First-principles data

NbTa<sub>5</sub>N<sub>6</sub> in I4/mmm by DFT-HSE06 (remark: doubtful: the cell and its end members may not have kept one structure) -> E<sub>mix</sub> (ref. NbN and TaN, both Pm-3m) -9.437 meV atom⁻¹
TaNbN2 in Fmmm by AM05 (remark: doubtful: the cell and its end members may not have kept one structure) -> E<sub>mix</sub> (ref. NbN and TaN, both Pm-3m) -3.031 meV atom⁻¹